crystal & space group & theory & remark & result \\
\hline
Cr1 Mg3 N6 Ti2 & P2/c, no. 13 & GGA-PBEsol & - & energy of formation -1.20 eV/atom \\
Al3 V1 Zr2 & P6$_{3}$/mmc, no. 194 & r²SCAN & - & shear modulus 91 GPa; Young's modulus 218 GPa \\
Ni11 S24 & P2/m, no. 10 & GGA-PBEsol & - & energy of formation -0.34 eV/atom \\
Ba2 La4 Nb2 O13 & P$\bar{1}$, no. 2 & r²SCAN & - & density 6.25 g/cm³; cohesive energy 6.73 eV/atom \\
Ca2 O5 Ru1 & Pna2$_{1}$, no. 33 & r²SCAN & - & volume 12.4 Å³/atom \\
As1 Fe1 Se2 Ti1 & P2$_{1}$/m, no. 11 & r2SCAN+rVV10 & - & density 5.87 g/cm³; energy above competing phases 161 meV/atom; cohesive energy 4.34 eV/atom; states at Fermi level 0.53 per eV per atom \\
Ca2La2O5 & P-3 & the learned potential PET-MAD, at its own relaxed structure and not DFT's & - & volume in a learned potential, at its own relaxed structure 15.59 Å³ per atom; formation energy in a learned potential, at its own relaxed structures -3.430 eV per atom; energy above rivals in a learned potential, at its own relaxed structures 50 meV per atom \\
O4 Zn2 Zr1 & Pbca, no. 61 & r²SCAN & - & volume 12.2 Å³/atom \\
Mn3 Si1 Ti1 Zr1 (11$\bar{2}$1) surface & P6$_{3}$mc, no. 186 & r²SCAN & - & surface energy 2.08 J/m2 \\
Hf2 Pt1 S5 & P6$_{3}$/mmc, no. 194 & r2SCAN+rVV10 & - & density 6.35 g/cm³; energy above competing phases 249 meV/atom; cohesive energy 5.59 eV/atom; states at Fermi level 0.25 per eV per atom \\
Sn8 Ti3 & Pmmm, no. 47 & r²SCAN & - & volume 23.6 Å³/atom \\
As1 Ba1 Ga1 Ge1 Mn1 Ni3 Zn1 & P4/nmm, no. 129 & r²SCAN & the magnetic order is undecided & largest atomic moment 3.55 μB; magnetisation 0.34 T; size of the spin polarisation at Fermi level 46 %; lead of parallel spins over the best other order 1 meV per magnetic atom \\
Al2 Mg1 O6 Ti1 & P2$_{1}$, no. 4 & r²SCAN & - & volume 9.9 Å³/atom \\
Ir1 O6 Y1 Zr1 & Pca2$_{1}$, no. 29 & r²SCAN & - & net moment 0.00 μB/atom \\
Ir1 Tc1 Ti2 & Fm$\bar{3}$m, no. 225 & r²SCAN & - & net moment 0.00 μB/atom \\
Fe1 Rh2 Sc1 & Fm$\bar{3}$m, no. 225 & r²SCAN & - & largest atomic moment 3.53 μB; magnetisation 0.90 T; size of the spin polarisation at Fermi level 57 %; lead of parallel spins over the best other order 123 meV per magnetic atom \\
Fe10 S21 Zn6 & P1, no. 1 & r²SCAN & - & volume 21.1 Å³/atom \\
Zn2Sb2S5 & Cmc21 & r2SCAN+rVV10 & - & calculated least direct gap 1.69 eV \\
Fe6 Ni3 O15 Te1 & R32, no. 155 & r2SCAN+U & - & energy of formation -1.52 eV/atom \\
Hg2 Te1 & P3m1, no. 156 & r2SCAN+rVV10 & - & net moment 0.00 μB/atom \\
Mg$_{2}$(CH$_{2}$O$_{2}$N)(BO$_{3}$) & P2$_{1}$, no. 4 & r2SCAN+rVV10 & - & shear modulus 14 GPa; Young's modulus 35 GPa \\
La2CoTiS5 & Pnnm & r2SCAN+rVV10 & - & net moment 0.00 μB/atom \\
As2 Ba1 Mn2 & I4/mmm, no. 139 & r²SCAN & - & bulk modulus 50 GPa \\
Ti7MnAl24 & Pm-3m & PBEsol+DMFT at 600 K with a fixed double counting, paramagnetic & - & paramagnet's gap by DMFT 0.0 eV; instantaneous local moment by DMFT 3.07 μB; lasting local moment by DMFT 2.78 μB \\